Calculated properties

crystal; case; theory; remark; result
the gas-phase dissociative electron attachment e⁻ + GeF(NH2)3 → GeF(NH2)2 + NH2⁻; -; PBE0-D3(BJ)//ωB97X-D3(BJ); not checked against measurements; minimum energy thermochemically required for the reaction at 0 K 3.12 eV
monoclinic gallium oxide; germanium-oxygen pair (Ge_Ga–O_i), charge +1, on the Ga site with 6 O at 1.94 to 2.08 Å and the O site with 3 Ga at 1.84 to 1.94 Å, atom: O with 1 O at 1.43 Å and 1 Ge at 1.85 Å, part of the defect; PBEsol ΔSCF on r2SCAN geometries; such values missed their lab check; O 1s core-level shift with respect to the site-averaged pristine bulk value 1.88 eV
bare Ir(111); "O atom (in MoO2; bonded to Mo, and to Ir of the surface) of the adsorbed product of the step MoO2Cl* → MoO2* + Cl* (earlier: MoO2Cl2 dissociates at its bond to Cl), coverage 0.98 per nm²"; PBEsol ΔSCF on r2SCAN+rVV10 geometries; "its lab check passed, but had no case like this; the product may have lower forms"; O 1s core-level binding energy (CLBE, Fermi-level reference, aligned to one measured peak) 529.77 eV
the gas-phase dissociative electron attachment e⁻ + RuF(NH2) → RuF + NH2⁻; -; PBE0-D3(BJ)//ωB97X-D3(BJ); not checked against measurements; minimum energy thermochemically required for the reaction at 0 K 2.83 eV
a C dangling bond (backed by three Si) near the interface of SiO2 on the polar faces of 4H-SiC (model 4); 0.8 Å into the 4H-SiC from interface 2, the C face, (000-1), of 4H-SiC against SiO2, total charge 0, reaction: C• + H2 → C-H + H; r2SCAN+rVV10 + transition-state theory with a kT/h prefactor; "one path at one site in one model; the same calculation in HSE06 missed its lab check"; "log10(k_forward [s⁻¹]), ZPE included, at 125 °C 9.3; log10(k_forward [s⁻¹]), ZPE included, at 400 °C 11.0; base-10 logarithm of the reverse rate constant (s⁻¹) including zero-point energy at 125 °C 10.1; base-10 logarithm of the reverse rate constant (s⁻¹) including zero-point energy at 400 °C 11.5"
tetragonal P42/nmc HfO2 containing 6.25 Al atoms per 100 cation sites and 1.56 compensating vacancies per 100 O sites (dopants successively filling adjacent cation sheets normal to the polar phase's [010] direction); no applied stress or strain, modeled with a Hf30Al2O63 cell; r2SCAN meta-GGA; "the same calculation in r2SCAN+rVV10 missed its lab check; the tetragonal cell is distorted, and is tetragonal only on average; the cell is held, and may deform if free; linear only in small fields"; "mean static dielectric constant at fixed strain 37.6; lowest eigenvalue of the clamped static dielectric tensor 20.7; intermediate principal low-frequency dielectric constant at constant strain, ionic plus electronic 40.1; highest principal static relative permittivity at constant strain 51.9"
surface-fluorinated α-Al2O3(0001), 15.3 F nm⁻²; ligand transfer F* + Hhfac → hfac* + HF, which hands hfac to a top Al atom (originally bonded to 3 O and 3 F), cell area 1.37 nm²; ωB97M-V//r2SCAN+rVV10; "not checked against measurements; the ligand ends on another atom"; reaction energy at infinite separation of both reactants and products 1.57 eV
gaseous SbMe2(iPr); name: isopropyldimethylantimony; PBE0-D3(BJ)//ωB97X-D3(BJ); not checked against measurements; "vertical IP 8.04 eV; adiabatic ionization energy (AIE) 7.55 eV"